BiSb7 (R3m) by PET-OMAD-S (machine-learned potential) => shear modulus (Hill average) 24.65 GPa, Young's modulus (Hill average) 61.71 GPa, highest zone-centre vibration of the computed cell 135.8 cm⁻¹, energy of mixing from Bi and Sb in the R-3m structure 2.339 meV/atom, Poisson's ratio (Hill average) 0.252, longitudinal speed of sound in a polycrystal 3.206 km/s
calcium yttrium oxide CaY2O4 (Fd-3m) by HSE06 => shear modulus (Hill average) 51.68 GPa, Young's modulus (Hill average) 135.7 GPa, elastic constant C11 169.4 GPa, elastic constant C12 95.99 GPa, elastic constant C44 65.01 GPa, Poisson's ratio (Hill average) 0.312
vanadium aluminum selenide V4AlSe8 (F-43m) by PET-OMat-S (machine-learned potential) => shear modulus (Hill average) 33.07 GPa, Young's modulus (Hill average) 82.21 GPa, elastic constant C11 91.87 GPa, elastic constant C12 33.98 GPa, elastic constant C44 36.16 GPa, Poisson's ratio (Hill average) 0.243
Al2B3As3Sb2 (Imm2) by PET-MAD-S 1.6 (machine-learned potential) => shear modulus (Hill average) 56.06 GPa, Young's modulus (Hill average) 138.2 GPa, Poisson's ratio (Hill average) 0.232, Vickers hardness (empirical estimate) 8.465 GPa, longitudinal speed of sound in a polycrystal 5.757 km/s, transverse speed of sound in a polycrystal 3.400 km/s